Compound  Symmetry  Case  Theory  Remark  Result  measured
AuCuSi  F-43m  (110) surface, 6.1 Å film  r²SCAN+rVV10+SOC  -  surface energy 1.24 J/m2  -
scandium indium selenide (Sc2InSe)  P63/mmc  -  r²SCAN+SOC  doubtful: it includes the strain energy of another functional's geometry  formation energy -1.15 eV/atom  -
Ba-Pd-Ga compound BaPd2Ga  P63/mmc  (11-20)-oriented surface, 8.8 Å thick film  r²SCAN  -  surface energy 0.84 J/m2  -
TlSrSCl  R3m  substitutional nitrogen impurity at the sulfur site (NS), sublattice concentration 1/7  GGA-PBEsol  -  net spin moment of the cell 1 μB  -
Sc5As4Se  Immm  neutral Sc vacancy (site 2 of 3), 30-atom cell, from the pure elements  HSE  doubtful: it includes the strain energy of another functional's geometry  formation energy 4.36 eV  -
Co2Pt2Cu  Imm2  (010) surface, 7.2 Å film  r²SCAN  -  net magnetic moment 0.91 μB/atom  -
Pt-Zn-In compound PtZnIn  -  (110) slab, thickness ~11 Å, Ga replacing the outermost In atoms  HISS  doubtful: the k-mesh, or the interpolation on it, may be too coarse  work function 4.36 eV  -
half-Heusler MnNiSb  F-43m  -  GGA-PBEsol  -  lattice constant a 5.820 Å  a = 5.904 Å (half-Heusler)
PbSn2HgTe4  Pmmm  -  r²SCAN  -  lattice constant a 4.482 Å; lattice constant b 6.370 Å; lattice constant c 8.937 Å; density 7.521 g/cm³; mean distance to the nearest neighbour 3.132 Å; mean distance from Hg to its 6 nearest neighbours 3.121 Å  -
TiK2BrCl5  I4mm  -  PET-OMat-S (machine-learned potential)  -  volume 29.1 Å³/atom  -
BaSrSi  F-43m  neutral Si vacancy, 24-atom cell, from the pure elements  MACE-MPA-0 (machine-learned potential)  -  formation energy 1.31 eV  -
4Hc-TaSe2  P63mc  substitutional bismuth impurity at the tantalum site (BiTa) (site 1 of 2), sublattice concentration 1/12  rVV10  -  lattice constant a 3.551 Å; lattice constant c 25.78 Å; mean distance from the doped site to its 6 nearest neighbours 2.916 Å; change in volume per atom 3.034 %  -
Fe-Ga-Al compound FeGaAl  I4mm  neutral iron-on-gallium antisite defect (FeGa), relative to the pure elements, supercell of 27 atoms  r²SCAN+rVV10  doubtful: the cell, or its vacuum, may be too small for this result  formation energy 0.58 eV  -
titanium vanadium carbide (Ti2V2C3)  C2/m  (010)-oriented surface, 7.5 Å thick film  HSE  -  theoretical band gap 0.00 eV  -
Sn2HfF8  -  neutral F vacancy (site 3 of 3) in a sheet, 33-atom cell  r²SCAN  -  net spin moment of the cell 1 μB; largest spin moment on one atom 0.119 μB  -
TiRh6Al5  Cmmm  -  GGA-PBEsol  -  bulk modulus 213 GPa  -
tantalum molybdenum nitride (TaMoN)  P4/nmm  substitutional antimony impurity at the molybdenum site (SbMo), sublattice concentration 1/8  r²SCAN-L  -  density of states within about 0.4 eV of the Fermi level 0.290 states/eV per atom  -
Mn-Rh compound Mn3Rh  Pm-3m  (111)-oriented surface, 10.3 Å thick film  GGA-PBEsol  doubtful  density of states within about 0.2 eV of the Fermi level 1.067 states/eV per atom; spin polarisation near the Fermi level -2.55 %; largest spin moment on one atom 1.825 μB  -
Mg-Y-Pt-Pd compound Mg3Y3PtPd2  P31m  substitutional tin impurity at the magnesium site (SnMg), sublattice concentration 1/9  SevenNet-l3i5 (machine-learned potential)  -  substitution energy -0.64 eV  -
Cs2PdBi2  Cmcm  (010) surface, 15.1 Å film  HSE  -  surface energy 0.13 J/m2  -
Mg2SeTe  I-42d  -  PBEsol+D3  -  bulk modulus 43 GPa  -
GaAlNP  Pmc21  (110) surface, 12.1 Å film  HSE  -  theoretical smallest direct gap 2.050 eV  -
Si(100) surface  C2/m  12.0 Å film with H-terminated surfaces  GGA-PBEsol  -  electron affinity 3.76 eV  -
Ti-Ni compound TiNi7  Fm-3m  substitutional vanadium impurity at the titanium site, sublattice concentration 1/4  HISS  doubtful: the cells may be in different spin or electronic states, so their differences needn't come from the stated change  density of states within about 0.4 eV of the Fermi level 0.206 states/eV per atom; spin polarisation near the Fermi level 0.48 %; net spin moment of the cell 18.8 μB  -